DFT results

We ran r²SCAN on HSE06 geometries on a Sr-for-Al substitution (SrAl) in AlN (aluminium nitride) (charge +1, spin 1, about Cs symmetry, nucleus: Sr with 5 N at 2.28 to 2.90 Å, part of the defect, 2.3 Å from the atom with the most spin) and found that its quadrupole coupling eQVzz/h of ⁸⁷Sr is -73.1 MHz and its net spin on the atom (in its Voronoi cell) is 0.104 electrons. When the Al–vacancy complex (AlTi–VO) in antiferrodistortive strontium titanium trioxide (charge +2, spin 1/2, on the O site with 4 Sr and 2 Ti at a mean 2.49 Å, about C1 symmetry, nucleus: Sr with 11 O at 2.64 to 2.80 Å, 2.67 Å from the atom with the most spin) is calculated with HSE06 (remark: some of the distortion may be the host's own), the quadrupole coupling eQVzz/h of ⁸⁷Sr is -23.7 MHz, the field-gradient asymmetry η is 0.50, the net spin on the atom (in its Voronoi cell) is -0.005 electrons, the net s spin on the atom (in its PAW sphere) is -0.004 electrons and the net d spin on the atom (in its PAW sphere) is -0.003 electrons. We ran r²SCAN on HSE06 geometries on the C–Sr complex (CO–SrHf) in ordered Hf0.5Zr0.5O2 (Pc, #7) (polar orthorhombic phase, Hf and Zr in alternate (001) planes, charge +1, spin 1/2, on the O site with 2 Hf and 2 Zr at a mean 2.19 Å, about C1 symmetry, nucleus: Sr with 7 O at 2.26 to 3.08 Å, part of the defect, 3.13 Å from the atom with the most spin) (remark: this charge is never the stable one) and found that its quadrupole coupling eQVzz/h of ⁸⁷Sr is 105 MHz and its net spin on the atom (in its Voronoi cell) is -0.002 electrons. We ran DD-PBE0 on HSE06 geometries on Sr on Hf's site next to Sr on Hf's site in HfO2 (Pca21) (charge 0, spin 1, about C1 symmetry, nucleus: Sr with 8 O at 2.32 to 3.02 Å, part of the defect, 2.32 Å from the atom with the most spin) (remark: the electron may be partly the host's own) and found that its quadrupole coupling eQVzz/h of ⁸⁷Sr is 46.4 MHz and its net spin on the atom (in its Voronoi cell) is 0.029 electrons.